Simulation summary

* a-SiO2 with a surface OH coverage of 4.1 per nm², reaction O-H* + MoCl5 → O-MoCl4* + HCl at a full inhibitor layer of butanoic acid (bound by nPrCOOH + OH* → C4H7O2* + H2O; 3.4 per nm²), 1.45 nm² of surface per supercell: optB88-vdW//r2SCAN+rVV10 (remark: not checked against measurements; one patch of a glass that a learned potential made; the slab has a lower form) reaction energy (from the separated reactants to the adsorbed products) 0.93 eV
* pristine Mo(110), reaction [C2H5O]* + Hf(NMe2)4 → NMe2* + [C2H5O]Hf(NMe2)3 (Hf(NMe2)4 = tetrakis(dimethylamido)hafnium) at a full inhibitor layer of ethanol (bound by EtOH → C2H5O* + ½ H2; 5.9 per nm²), less one molecule per cell,, 10 Pa gas pressure, 1.54 nm² cell: transition-state theory on rev-vdW-DF2//r2SCAN+rVV10 (remark: not checked against measurements; from a constrained structure, not a true saddle; the reference layer relaxed to a lower form; the separated products may be too high; the top may be a constrained point on the way into the layer; with estimated vibrations) log10 of the net rate per site in s⁻¹, ignoring competing reactions (150 °C) -30.7, log10 of the net rate per site in s⁻¹, ignoring competing reactions (250 °C) -26.0, log10 of the net rate per site in s⁻¹, ignoring competing reactions (350 °C) -22.8
* a vacancy of Mo beside a vacancy of Te in free-standing monolayer 2H-MoTe2: HSE06 (remark: a charge is only barely stable) highest stable charge 1 e, lowest stable charge -2 e
* CuSb2Y (P4/nmm), after r2SCAN structural relaxation: GGA-PBEsol product ρλ of resistivity and mean free path (constant mean free path, along a) 14.3 ×10⁻¹⁶ Ω m², product ρλ of resistivity and mean free path (constant mean free path, along c) 48.5 ×10⁻¹⁶ Ω m², product ρλ of resistivity and mean free path (constant mean free path, from the conductivity's mean over directions) 18.7 ×10⁻¹⁶ Ω m²
* SiC (silicon carbide) (P63mc), V_C at the C core of the basal-plane 90° Shockley partial, 4H polytype, Burgers vector 1/3⟨1-100⟩, line along ⟨11-20⟩, glide plane (0001), core structure: glide set, with the double-period reconstruction, one defect per 12.3 Å of line: HSE06 on r2SCAN geometries (remark: not checked against measurements) transition level above the bulk valence band (+1/0, in the bulk) 1.73 eV, transition level above the bulk valence band (0/-1, in the bulk) 2.73 eV, transition level above the bulk valence band (-1/-2, in the bulk) 2.74 eV
* fluorinated monoclinic HfO2(-111) surface at a F coverage of 18.3 nm⁻², ligand transfer F* + GaCl3 → Cl* + GaFCl2, which hands Cl to a top Hf atom (originally bonded to 5 F and 3 O), periodic surface cell, 1.31 nm² in area: r2SCAN+rVV10 (remark: not checked against measurements; the starting site has a lower form; the surface is metastable, as it has a lower form) adsorption energy before reaction (negative if bound) -1.00 eV
* monoclinic (P21/c) HfO2 with Mg on 6.25% of the cation sites and compensating vacancies on 3.12% of the O sites, stress-free, one quasi-random Hf30Mg2O62 cell: r2SCAN+rVV10 (remark: not checked against measurements) energy relative to the polar Pca21 phase -47.1 meV per formula unit
* InGaZnO4 (IGZO) (P2/m), N_O–Al_Zn center, Ga and Zn ordered in rows, charge 0, on the O site with 2 Ga at 1.89 to 1.90 Å and 2 Zn at 1.99 to 2.34 Å, atom: Al with 4 O at 1.82 to 1.93 Å and 1 N at 1.99 Å, part of the defect: r2SCAN ΔSCF (remark: such values missed their lab check, which had only other elements) core-level Al 2p binding-energy shift (relative to Al on Ga's site at charge 0) -0.22 eV, initial-state part of the Al 2p shift (relative to Al on Ga's site at charge 0) -0.14 eV, final-state (screening) part of the Al 2p shift (relative to Al on Ga's site at charge 0) -0.08 eV
* pristine W(110), bis(ethylcyclopentadienyl)ruthenium adsorbed on a full inhibitor layer of pyridine (bound by pyridine → C5H4N* + ½ H2; 4.7 per nm²), less one molecule per cell,, 1.48 nm² of surface per supercell: r2SCAN+rVV10 shortest distance from the molecule's C to an inhibitor's H 2.55 Å, height of the precursor's Ru above the undisturbed layer's top heavy atom 2.8 Å, net Bader charge of the adsorbed molecule 0.00 e
* gas-phase reaction GaF3(NMe3) → GaF3 + NMe3: PBE0-D3(BJ) Ga-N distance to the leaving ligand in the reactant 2.030 Å, total Wiberg-Mayer bond order to the leaving ligand 0.44, relaxed force constant of the bond that breaks 151 N/m, Bader charge on the leaving ligand in the reactant 0.19 e, electronic dissociation energy to unrelaxed fragments 223 kJ/mol
* Gd-doped wurtzite GaN with Gd on 33.3% of cation sites, (0001) film, -3% biaxial strain, one Ga32Gd16N48 SQS: LDA (remark: the same calculation in r2SCAN+rVV10 missed its lab check) optical permittivity perpendicular to c 6.75, optical permittivity along c 6.83
* Si (silicon), Va_Si–Ge_Si center, net magnetization 1 μB (q = +1), 0 μB (q = 0): r²SCAN (remark: the spin is unsure; a lower electronic state was found; such energies were too low in their lab check) vertical emission energy if radiative (electron capture at charge +1) 0.40 eV, vertical photoionization energy (hole release from charge +1) 0.37 eV
* CaCu2Si2 (I4/mmm), (001)-oriented single crystal, current direction [100], completely diffuse boundary scattering at the surfaces: r2SCAN + a Boltzmann size-effect model (remark: not checked against measurements; its bulk resistivity comes from a calculation that missed its lab check) square-wire resistivity at 295 K (5 nm wide) 39.9 μΩ cm, square-wire resistivity at 295 K (10 nm wide) 24.3 μΩ cm, square-wire resistivity at 295 K (20 nm wide) 16.5 μΩ cm
* otherwise H-covered Ge(110), reaction CH3* + H* → CH4(g) (recombinative desorption) at two bonded surface atoms (Ge-CH3 and Ge-H), 1.36 nm² cell: HSE06-D3(BJ)//r2SCAN+rVV10 (remark: not checked against measurements; the surface rearranged as it relaxed) reaction energy (to the separated products) 1.02 eV, reaction energy (to the adsorbed products, before desorption) 0.81 eV, desorption energy of the gaseous product 0.21 eV
* amorphous Si2N2O functionalized with NH2 at 1.7/nm², OH at 3.4/nm² and NH at 3.4/nm², reaction Ru(tmm)(CO)3 → Ru(tmm)(CO)2* + CO (Ru(tmm)(CO)3 = tricarbonyl(trimethylenemethane)ruthenium), 1.18 nm² of surface per supercell: optB88-vdW//r2SCAN+rVV10 (remark: not checked against measurements; its edge-sharing tetrahedra may be unusually reactive; one patch of a glass that a learned potential made; the slab has a lower form) reaction energy (from the separated reactants to the adsorbed products) 0.38 eV, reaction energy (from the separated reactants to the separated products) 0.65 eV, desorption energy of the gaseous product 0.27 eV
* amorphous In-Ga mixed oxide with a molar In-to-Ga ratio of 2:1, Ga atom (with a share of the trapped electrons; neighbours O at 1.84, 1.91 and 1.95 Å; nearest metal In at 2.92 Å; 2.02 Å from the defect) at an O vacancy (charge 0; the missing O was bonded to 1 In and 2 Ga; nearest metals Ga at 2.0 Å, In at 2.1 Å, Ga at 2.3 Å, In at 2.4 Å and In at 3.2 Å): r²SCAN (remark: such values missed their lab check; a learned potential made the glass) quadrupole coupling C_Q of ⁷¹Ga -14.9 MHz, field-gradient asymmetry η 0.58
* BH/Cu(111), slab area 0.9 × 10⁻¹⁴ cm² per cell: rev-vdW-DF2 work function (1.1 per nm²) 5.09 eV, mean Bader charge per adsorbate (1.1 per nm²) -0.03 e, work function (6.7 per nm²) 5.08 eV, mean Bader charge per adsorbate (6.7 per nm²) -0.11 e, work function (11.1 per nm²) 5.62 eV, mean Bader charge per adsorbate (11.1 per nm²) -0.11 e
* amorphous SiOCN with 11% H (modelled as Si40O40N18C10H14), one NO molecule, at one cell's bottleneck, in a ring of 10 Si, 2 C, 2 N and 6 O atoms, centred 2.16 Å from the nearest atom of the undisturbed glass, closest contact N to O 2.30 Å: rev-vdW-DF2 on r2SCAN+rVV10 geometries (remark: not checked against measurements; the glass is a bond-switching model; the search can miss sites where the gas takes an electron or reacts) barrier to permeation (highest point of the easiest path through the glass, relative to the free gas) 0.53 eV, barrier to diffusion (highest point of the easiest path through the glass, relative to the lowest site) 0.90 eV
* gas-phase dissociation MoCl4(NMe2) → MoCl3(NMe2) + Cl: PBE0-D3(BJ)//ωB97X-D3(BJ) (remark: not checked against measurements) bond dissociation energy at 0 K 2.33 eV
* the sublimation Zn2(S2CNEt2)4(s) → Zn2(S2CNEt2)4(g), molecular crystal, space group P21/c, 2 formula units per primitive cell: rev-vdW-DF2 (remark: this method missed its lab check on differences between like compounds; probably too high, as the crystal has no thermal expansion or disorder) sublimation entropy at 298 K and 1 bar 340 J/(mol K)
* the reaction cyclo[C(CHCH3)CHCHCHCHCH]* → cyclo[C(CHCH2)CHCHCHCHCH]* + H* on Ru(0001) precovered with 2.0 CN per nm², 1.02 nm² cell: optB88-vdW//rev-vdW-DF2 (remark: not checked against measurements) reaction energy (each species adsorbed separately) -0.18 eV
* SiH3Cl* on Si-terminated t-WSi2(112): rev-vdW-DF2 Si-H bond length within the adsorbate 1.49 Å, Si-Cl bond length within the adsorbate 2.09 Å
* Al(CH3)F2 on Al-terminated Al3Ti(110): optB88-vdW//rev-vdW-DF2 (remark: the same calculation in rev-vdW-DF2 missed its lab check on binding energies) harmonic free energy of adsorption at 10 Pa (200 °C) -0.56 eV, harmonic free energy of adsorption at 10 Pa (300 °C) -0.30 eV, harmonic free energy of adsorption at 10 Pa (400 °C) -0.04 eV
* gaseous W(OSiF(OSiH3)2)Cl4: ωB97M-V//ωB97X-D3(BJ) ground-state spin multiplicity 2
* adlayer of Me-amd on Al/Rh-terminated RhAl(110), 1.01 nm² cell, Me-amd: N,N'-dimethylacetamidinate: rev-vdW-DF2 work function (1.0 per nm²) 3.86 eV, mean Bader charge per adsorbate (1.0 per nm²) -0.65 e, work function (2.0 per nm²) 3.03 eV, mean Bader charge per adsorbate (2.0 per nm²) -0.76 e, work function (3.0 per nm²) 2.63 eV, mean Bader charge per adsorbate (3.0 per nm²) -0.84 e
* α-alumina, N_O–N_O center, charge -1, spin 1/2, about C1 symmetry, nucleus: Al with 5 O at 1.86 to 2.01 Å and 1 N at 1.87 Å, 1.87 Å from the atom with the most spin: HSE06 (remark: the isotropic part lacks core polarization) principal ²⁷Al hyperfine value (smallest in size) -16.5 MHz, principal ²⁷Al hyperfine value (middle in size) -19.7 MHz, principal ²⁷Al hyperfine value (largest in size) -20.2 MHz
* Ru at the coincidence interface of Mo(001) with TiN(001), substituting for Mo 1.8 Å from the interface plane, one solute atom per 0.79 nm², matched at 8:9 surface cells, rotated by 45°, TiN strained by -0.7% and -0.7%: r²SCAN (remark: not checked against measurements; an idealized interface, with no sites tried inside the TiN) segregation energy from a substitutional site in bulk Mo (negative if bound) -2.03 eV
* TiSi2 (titanium disilicide) (Fddd), F_i migration: PBEsol on rescaled r2SCAN geometries (remark: not checked against measurements) migration barrier for diffusion in three dimensions (without zero-point energy) 0.53 eV, migration barrier for diffusion in three dimensions (with zero-point energy from r2SCAN) 0.53 eV
* gas-phase reaction Hf(CH3O)3Cp + Si(OH)(CH3)(OSiH3)2 → Hf(OSi(CH3)(OSiH3)2)(CH3O)2Cp + CH3OH, second reactant: a molecular model of a silanol beside a methyl; surface modeled: a low-k organosilicate: ωB97X-D3(BJ) activation entropy at 298 K and 1 bar (from separated reactants, singlet path) -267.5 J/(mol K), zero-point contribution to the activation enthalpy (from separated reactants, singlet path) 2.9 kJ/mol
* CPbTi2 (P63/mmc): RPBE (remark: not checked against measurements) squared Drude plasma energy (along a) 24.3 eV², squared Drude plasma energy (along c) 5.75 eV²
* reaction C2F5I(g) + e⁻ → C2F5(g) + I⁻(g), parent molecule: pentafluoroiodoethane: r2SCAN-D4//ωB97X-D3(BJ) (remark: not checked against measurements) thermochemical threshold energy at 0 K -0.89 eV
* BaPb (Cmcm), c < a < b setting: PBEsol + Boltzmann transport with electron-phonon scattering (remark: the same calculation in r2SCAN missed its lab check on Hall coefficients for a constant mean free path; so anisotropic that a polycrystal's value can lie far from the mean) ordinary weak-field Hall coefficient at 295 K (negative if electron-like) (field along a) -21.5 ×10⁻¹⁰ m³/C, ordinary weak-field Hall coefficient at 295 K (negative if electron-like) (field along b) -6.90 ×10⁻¹⁰ m³/C, ordinary weak-field Hall coefficient at 295 K (negative if electron-like) (field along c) -28.7 ×10⁻¹⁰ m³/C, ordinary weak-field Hall coefficient at 295 K (negative if electron-like) (averaged over directions) -19.0 ×10⁻¹⁰ m³/C, phonon-limited Hall mobility at 295 K (from the means over directions) 37 cm²/(V s)